Computed values

Within rev-vdW-DF2, an ordered monolayer of the thiol C10H5F17S (R-SH → RS* + ½ H2, R = 1H,1H,2H,2H-perfluorodecyl) on adsorbate-free Ru(0001) surface (2.27 molecules per square nanometre, with 1 in the computational cell) (remark: this kind of calculation missed its lab check; such changes were mostly too negative) is found to have a change in work function on coating of -0.36 eV.
Within BEEF-vdW on rev-vdW-DF2 geometries, an ordered monolayer of the amine C12H27N (R-NH2 → RNH2*, R = dodecyl) on bare Mo(110) (4.77 molecules per nm², 1 per cell) (remark: this kind of calculation missed its lab check; such changes were mostly too negative) is found to have a change in work function on coating of -2.64 eV.
Within rev-vdW-DF2, an ordered monolayer of the sulfonic acid C8H18O3S (R-SO3H → RSO3* + ½ H2, R = octyl) on adsorbate-free Co(0001) surface (3.17 molecules per square nanometre, with 1 in the computational cell) (remark: this kind of calculation missed its lab check; such changes were mostly too negative) is found to have a change in work function on coating of -0.01 eV.
An ordered monolayer of the carboxylic acid C5H10O2 (R-COOH → RCOO* + H*, R = butyl, H* on a surface anion) on alpha-phase Al2O3 with a clean exposed (0001) plane (5.11 molecules per square nanometre, with 1 in the computational cell) was studied in r²SCAN+rVV10 on rev-vdW-DF2 geometries (remark: this kind of calculation missed its lab check; such changes were mostly too negative), where its change in work function on coating (the step in the vacuum level, with no band bending) equals -0.29 eV.
An ordered monolayer of the thiol C6HF5S (R-SH → RS* + H*, R = pentafluorophenyl, H* on a surface anion) on bare Cu2O(111) (3.23 molecules per nm², 2 per cell) was studied in BEEF-vdW on rev-vdW-DF2 geometries (remark: this kind of calculation missed its lab check; such changes were mostly too negative; a non-stoichiometric surface may be more stable; the molecules pull a cation off the surface, and may etch it), where its change in work function on coating (the step in the vacuum level, with no band bending) equals 0.21 eV.
Within r²SCAN+rVV10 on rev-vdW-DF2 geometries, an ordered monolayer of the thiol C12H26S (R-SH → RS* + ½ H2, R = dodecyl) on bare Ag(111) (4.63 molecules per nm², 1 per cell) (remark: this kind of calculation missed its lab check; without the metal adatoms that real thiolates bind; such changes were mostly too negative) is found to have a change in work function on coating of -0.47 eV.
Within rev-vdW-DF2, an ordered monolayer of the sulfonic acid C6H6O3S (R-SO3H → RSO3* + ½ H2, R = phenyl) on bare W(110) (3.54 molecules per nm², 1 per cell) (remark: this kind of calculation missed its lab check; such changes were mostly too negative) is found to have a change in work function on coating of -3.10 eV.
An ordered monolayer of the phosphonic acid C10H6F17O3P (R-PO(OH)2 → RPO3H* + ½ H2, R = 1H,1H,2H,2H-perfluorodecyl) on pristine TiN(100) (2.8 molecules per square nanometre, with 1 in the computational cell) was studied in rev-vdW-DF2 (remark: this kind of calculation missed its lab check; such changes were mostly too negative), where its change in work function on coating equals 0.97 eV.
Within BEEF-vdW on rev-vdW-DF2 geometries, an ordered monolayer of the carboxylic acid C12H24O2 (R-COOH → RCOO* + ½ H2, R = undecyl) on adsorbate-free Cu(100) surface (5.26 molecules per square nanometre, with 2 in the computational cell) (remark: this kind of calculation missed its lab check; such changes were mostly too negative) is found to have a change in work function on coating of -0.72 eV.
An ordered monolayer of the phosphonic acid C10H6F17O3P (R-PO(OH)2 → RPO3H* + ½ H2, R = 1H,1H,2H,2H-perfluorodecyl) on adsorbate-free Ta(110) surface (2.61 molecules per square nanometre, with 1 in the computational cell) was studied in rev-vdW-DF2 (remark: this kind of calculation missed its lab check; such changes were mostly too negative), where its change in work function on coating equals -0.98 eV.
Within r²SCAN+rVV10 on rev-vdW-DF2 geometries, an ordered monolayer of the thiol C8H18S (R-SH → RS* + H*, R = octyl, H* on a surface anion) on bare wurtzite ZnO(10-10) (2.98 molecules per square nanometre, with 1 in the computational cell) (remark: this kind of calculation missed its lab check; such changes were mostly too negative) is found to have a change in work function on coating (the step in the vacuum level, with no band bending) of -1.16 eV.
Within rev-vdW-DF2, an ordered monolayer of the silanetriol C2H8O3Si (O-H* + R-Si(OH)3 → O-Si(OH)2R* + H2O, R = ethyl) on α-cristobalite SiO2(101) (4.9 single silanols/nm²) (4.9 molecules per square nanometre, with 2 in the computational cell) (remark: this kind of calculation missed its lab check; such changes were mostly too negative; the silanes aren't cross-linked) is found to have a change in work function on coating (the step in the vacuum level, with no band bending) of -0.18 eV.
An ordered monolayer of the sulfonic acid C18H38O3S (R-SO3H → RSO3* + H*, R = octadecyl, H* on a surface anion) on bare monoclinic HfO2(001) (3.79 molecules per nm², 1 per cell) was studied in optB88-vdW on rev-vdW-DF2 geometries (remark: this kind of calculation missed its lab check; such changes were mostly too negative), where its change in work function on coating (the step in the vacuum level, with no band bending) equals -1.28 eV.
Within BEEF-vdW on rev-vdW-DF2 geometries, an ordered monolayer of the sulfonic acid C18H38O3S (R-SO3H → RSO3* + H*, R = octadecyl, H* on a surface anion) on pristine m-WO3(001) (1.84 molecules per square nanometre, with 1 in the computational cell) (remark: this kind of calculation missed its lab check; such changes were mostly too negative; protons moved, so the layer isn't quite the equation's product) is found to have a change in work function on coating (the step in the vacuum level, with no band bending) of -0.46 eV.
Within BEEF-vdW on rev-vdW-DF2 geometries, an ordered monolayer of the alkene C14H28 (Ge-H* + R-CH=CH2 → Ge-CH2CH2R*, R = dodecyl) on Ge(100)-(2×1), with one H on each dimer atom (3.13 molecules per nm², 1 per cell) (remark: this kind of calculation missed its lab check; such changes were mostly too negative) is found to have a change in work function on coating (the step in the vacuum level, with no band bending) of -0.70 eV.
An ordered monolayer of the thiol C12H26S (R-SH → RS* + ½ H2, R = dodecyl) on adsorbate-free Rh(111) surface (5.36 molecules per square nanometre, with 1 in the computational cell) was studied in optB88-vdW on rev-vdW-DF2 geometries (remark: this kind of calculation missed its lab check; such changes were mostly too negative; noisy by about 0.05 eV), where its change in work function on coating equals -1.96 eV.